{"compound": "La3Au", "space_group": "P4/mmm", "method": "HSE06", "theoretical energy band gap [eV]": 0.00}
{"compound": "Cu4TiSe4", "space_group": "I-42m", "method": "r2SCAN", "density [g cm⁻³]": 5.785, "mean nearest-neighbour (NN) spacing [Å]": 2.418, "lattice parameter along the a axis [Å]": 5.623, "c-axis lattice parameter [Å]": 11.22, "average of the 5 shortest interatomic distances from the Se site [Å]": 2.432}